Within PET-OMat-S (machine-learned potential), Pb substituting for Al in LaYAl2 (Fm-3m) (1 in 16) is found to have a substitution energy of 0.03 eV. Within r2SCAN-L, nickel at the palladium position (Ni_Pd) in Zr2PdAu3 (P4mm) (1 in 4) (remark: doubtful: it includes the strain energy of another functional's geometry) is found to have a substitution energy of 0.78 eV. Within HSE06 hybrid DFT, bismuth at the tellurium position (Bi_Te) (site 1 of 2) in Li2In2STe3 (C2) (1 in 12) (remark: doubtful: it includes the strain energy of another functional's geometry) is found to have a substitution energy of 1.76 eV. Within DFT-LDA, Al substituting for Bi (site 1 of 2) in rhombohedral BaBiO3 (1 in 8) (remark: doubtful: it includes the strain energy of another functional's geometry) is found to have a substitution energy of -4.05 eV. Carbon at the nitrogen position (C_N) (site 4 of 4) in Mo7RuN8 (P3m1) (1 in 16) was studied in r2SCAN meta-GGA, where its substitution energy equals 1.05 eV. Within SevenNet-0 (machine-learned potential), cadmium at the tin position (Cd_Sn) in strontium orthostannate (Cmce) (1 in 4) is found to have a substitution energy of 4.58 eV. Antimony at the tin position (Sb_Sn) (5-fold site) in Ba2Pd4Sn3Bi (C222) (1 in 9) was studied in DFT (PBEsol), where its substitution energy equals -0.30 eV. Selenium at the phosphorus position (Se_P) in InGa3PAs3 (P3m1) (1 in 4) was studied in DFT (PBEsol) (remark: doubtful), where its substitution energy equals 0.09 eV. Carbon at the nitrogen position (C_N) (site 2 of 5) in Zr3Ti5N8 (F222) (1 in 16) was studied in r2SCAN meta-GGA, where its substitution energy equals 1.55 eV. Cobalt at the indium position (Co_In) (site 1 of 2) in In3Te4 (R-3m) (1 in 12) was studied in DFT-LDA (remark: doubtful: it includes the strain energy of another functional's geometry), where its substitution energy equals 1.25 eV. Within r2SCAN meta-GGA, Cu substituting for Ni in V7Ni (Im-3m) (1 in 4) is found to have a substitution energy of 0.81 eV. Within DFT (PBEsol), iodine at the sulfur position (I_S) in dihafnium sulfide (P63/mmc) (1 in 8) is found to have a substitution energy of 3.57 eV. Within r2SCAN meta-GGA, niobium at the tantalum position (Nb_Ta) in tantalum dioxide (I41/a) (1 in 8) is found to have a substitution energy of 0.07 eV. Within OFR2, nickel at the aluminum position (Ni_Al) in MgLa3Al2 (P4/mmm) (1 in 8) (remark: doubtful: it includes the strain energy of another functional's geometry) is found to have a substitution energy of 0.50 eV. Tungsten at the vanadium position (W_V) (site 1 of 2) in V3Mo5 (P4/mmm) (1 in 12) was studied in PET-MAD-S 1.6 (machine-learned potential), where its substitution energy equals 0.30 eV. Within PET-MAD-S 1.6 (machine-learned potential), selenium at the tellurium position (Se_Te) (5-fold site) in La4Te7 (Cmm2) (1 in 21) is found to have a substitution energy of -0.53 eV. Within MACE-MPA-0 (machine-learned potential), germanium at the tin position (Ge_Sn) (next to 4 Au and 2 Sb) in AuSn3Sb2 (I4/mmm) (1 in 15) is found to have a substitution energy of 0.64 eV. Sulfur at the phosphorus position (S_P) (8-fold site) in NiZrP2 (P4/nmm) (1 in 16) was studied in DFT (PBEsol), where its substitution energy equals 0.11 eV. Within DFT (PBEsol), Lu substituting for Sc in Sc3RuAl3Sn2 (P-62m) (1 in 9) is found to have a substitution energy of 0.03 eV. Within DFT (PBEsol), lithium at the magnesium position (Li_Mg) in MgAuAg3 (C2/c) (1 in 6) is found to have a substitution energy of 0.22 eV. Within DFT (PBEsol), W substituting for In in rock-salt InSe (Fm-3m) (1 in 16) (remark: doubtful) is found to have a substitution energy of 1.48 eV. Within r2SCAN+D3(BJ), niobium at the zirconium position (Nb_Zr) (site 2 of 2) in Zr2WMoS8 (Pm) (1 in 8) is found to have a substitution energy of 0.57 eV. Within PET-MAD-S 1.6 (machine-learned potential), aluminum at the silicon position (Al_Si) in V3Mo3Si2 (R32) (1 in 8) is found to have a substitution energy of 0.83 eV. Within BLYP, potassium at the calcium position (K_Ca) in calcium thioaluminate (I422) (1 in 4) is found to have a substitution energy of 2.67 eV.